r2SCAN+rVV10 gives the reaction Ge-S + H2S → Ge-SH + H-S of one molecule with one Ge-S bond in non-crystalline GeS2 (at one 2.14 Å bond picked for a low transition state, with the attacked Ge bonded to 3 S, and the leaving S to 2 Ge at an angle of 100° to the bond) (remark: not checked against measurements; a learned potential made the glass) a ΔE(free molecule + empty glass → pre-reaction complex) of -1.12 eV.
PBE0-D3(BJ) on r2SCAN+rVV10 geometries predicts that the reaction As-Se + HF → As-F + H-Se of one molecule with one As-Se bond in non-crystalline As2Se3 (at one 2.41 Å bond picked for a low transition state, with the attacked As bonded to 3 Se, and the leaving Se to 2 As at an angle of 89° to the bond) (remark: not checked against measurements; a learned potential made the glass) has a ΔE(free molecule + empty glass → pre-reaction complex) of -0.41 eV.
PBE0-D3(BJ) on r2SCAN+rVV10 geometries predicts that the reaction Si-C + H2S → Si-SH + H-C of one molecule with one Si-C bond in silicon oxycarbide (amorphous, 9 at% C, 0 at% H, model formula Si42C10O64) (at one 1.89 Å bond picked as typical, with the attacked Si bonded to 2 O and 2 C, and the leaving C to 4 Si at angles of 82°, 112° and 120° to the bond) (remark: not checked against measurements; the glass is a bond-switching model) has a ΔE(free molecule + empty glass → pre-reaction complex) of -0.45 eV.
rev-vdW-DF2 on r2SCAN+rVV10 geometries gives the reaction Si-O + NH3 → Si-NH2 + H-O of one molecule with one Si-O bond in non-crystalline Y2Si2O7 (at one 1.64 Å bond picked as typical, with the attacked Si bonded to 4 O, and the leaving O to 1 Si and 2 Y at angles of 121° and 128° to the bond) (remark: not checked against measurements; a learned potential made the glass; other bonds change too; the search is unsure in glasses with a metal) a ΔE(free molecule + empty glass → pre-reaction complex) of 0.21 eV.
r2SCAN+rVV10 predicts that the reaction Si-O + H2 → Si-H + H-O of one molecule with one Si-O bond in amorphous Si40O70 (SiOₓ, x = 1.75) (at one 1.63 Å bond picked for a low product, with the attacked Si bonded to 4 O, and the leaving O to 2 Si at an angle of 139° to the bond) (remark: not checked against measurements; the glass is a bond-switching model) has a ΔE(free molecule + empty glass → pre-reaction complex) of -0.10 eV.
r2SCAN on r2SCAN+rVV10 geometries predicts that the reaction Si-O + HCl → Si-Cl + H-O of one molecule with one Si-O bond in ordinary-density a-SiO2 constructed with a bond-switching algorithm (at one 1.62 Å bond picked for a low transition state, with the attacked Si bonded to 4 O, and the leaving O to 2 Si at an angle of 122° to the bond) (remark: not checked against measurements; the glass is a bond-switching model) has a ΔE(free molecule + empty glass → pre-reaction complex) of 0.17 eV.
r2SCAN on r2SCAN+rVV10 geometries gives the reaction Si-OH + H2S → Si-SH + H2O of one molecule with one Si-OH bond in amorphous SiO2 with one OH group per six Si atoms (Si36O75H6 model) (at one 1.62 Å bond picked for a low product, with the attacked Si bonded to 4 O, and the leaving O to 1 H and 1 Si at an angle of 118° to the bond) (remark: not checked against measurements; the glass is a bond-switching model) a ΔE(free molecule + empty glass → pre-reaction complex) of -0.35 eV.
rev-vdW-DF2 on r2SCAN+rVV10 geometries predicts that the reaction Te-O + H2O → Te-OH + H-O of one molecule with one Te-O bond in amorphous TeO2 (at one 2.11 Å bond picked for a low transition state, with the attacked Te bonded to 4 O, and the leaving O to 2 Te at an angle of 125° to the bond) (remark: not checked against measurements; a learned potential made the glass) has a ΔE(free molecule + empty glass → pre-reaction complex) of -0.53 eV.
rev-vdW-DF2 on r2SCAN+rVV10 geometries predicts that the reaction Si-O + H2S → Si-SH + H-O of one molecule with one Si-O bond in amorphous Si2N2O (at one 1.63 Å bond picked for a low transition state, with the attacked Si bonded to 3 O and 1 N, and the leaving O to 2 Si at an angle of 122° to the bond) (remark: not checked against measurements; a learned potential made the glass) has a ΔE(free molecule + empty glass → pre-reaction complex) of 0.09 eV.
PBE0-D3(BJ) on r2SCAN+rVV10 geometries gives the reaction Si-H + CH3OH → Si-OCH3 + H2 of one molecule with one Si-H bond in hydrogenated amorphous silicon carbide (SiC:H) with 42% H (modelled as Si40C44H60) (at one 1.5 Å bond picked for a low transition state and for a low product, with the attacked Si bonded to 1 H and 3 C, and the leaving H to 1 Si) (remark: not checked against measurements; the glass is a bond-switching model) a ΔE(free molecule + empty glass → pre-reaction complex) of -0.19 eV.
r2SCAN+rVV10 gives the reaction W-O + HBr → W-Br + H-O of one molecule with one W-O bond in non-crystalline WO3 (at one 1.69 Å bond picked as typical, with the attacked W bonded to 5 O, and the leaving O to 1 W) (remark: not checked against measurements; a learned potential made the glass; its cells are open ones, with large voids; the search is unsure in glasses with a metal) a ΔE(free molecule + empty glass → pre-reaction complex) of -0.47 eV.
r2SCAN on r2SCAN+rVV10 geometries predicts that the reaction Ca-O + NH3 → Ca-NH2 + H-O of one molecule with one Ca-O bond in non-crystalline CaMgSi2O6 (at one 2.31 Å bond picked for a low transition state and for a low product, with the attacked Ca bonded to 6 O, and the leaving O to 1 Si and 2 Ca at angles of 108° and 132° to the bond) (remark: not checked against measurements; a learned potential made the glass; other bonds change too; the search is unsure in glasses with a metal) has a ΔE(free molecule + empty glass → pre-reaction complex) of -0.20 eV.
r2SCAN+rVV10 predicts that the reaction Si-O + H2 → Si-H + H-O of one molecule with one Si-O bond in non-crystalline Si4O5N2 (at one 1.62 Å bond picked as typical, with the attacked Si bonded to 3 O and 1 N, and the leaving O to 2 Si at an angle of 124° to the bond) (remark: not checked against measurements; a learned potential made the glass) has a ΔE(free molecule + empty glass → pre-reaction complex) of -0.06 eV.
PBE0-D3(BJ) on r2SCAN+rVV10 geometries gives the reaction Si-O + NH3 → Si-NH2 + H-O of one molecule with one Si-O bond in non-crystalline Hf2Si2O5N2 (at one 1.59 Å bond picked for a low transition state, with the attacked Si bonded to 3 O and 1 N, and the leaving O to 1 Si and 1 Hf at an angle of 132° to the bond) (remark: not checked against measurements; a learned potential made the glass; other bonds change too; the search is unsure in glasses with a metal) a ΔE(free molecule + empty glass → pre-reaction complex) of -1.45 eV.
r2SCAN on r2SCAN+rVV10 geometries predicts that the reaction Zr-O + H2 → Zr-H + H-O of one molecule with one Zr-O bond in non-crystalline Zr2Al2O7 (at one 2.12 Å bond picked for a low transition state, with the attacked Zr bonded to 6 O, and the leaving O to 2 Al and 1 Zr at angles of 108° and 130° to the bond) (remark: not checked against measurements; a learned potential made the glass; the search is unsure in glasses with a metal) has a ΔE(free molecule + empty glass → pre-reaction complex) of 0.49 eV.
r2SCAN+rVV10 gives the reaction B-N + H2S → B-SH + H-N of one molecule with one B-N bond in sp²-bonded amorphous BN (at one 1.51 Å bond picked as typical, with the attacked B bonded to 3 N, and the leaving N to 3 B at angles of 102° and 125° to the bond) (remark: not checked against measurements; the glass is a bond-switching model) a ΔE(free molecule + empty glass → pre-reaction complex) of -0.17 eV.
rev-vdW-DF2 on r2SCAN+rVV10 geometries predicts that the reaction Si-O + H2S → Si-SH + H-O of one molecule with one Si-O bond in BPSG oxide with atomic ratios B/Si = 3/14 and P/Si = 2/14 (simulation cell Si28B6P4O75) (at one 1.62 Å bond picked for a low transition state, with the attacked Si bonded to 4 O, and the leaving O to 2 Si at an angle of 144° to the bond) (remark: not checked against measurements; the glass is a bond-switching model) has a ΔE(free molecule + empty glass → pre-reaction complex) of -0.28 eV.